First-principles data

[PBE+D3(BJ)] alpha-TiNBr in Pmmn, orthorhombic (remark: without LO-TO splitting): top zone-centre optical mode = 643 cm-1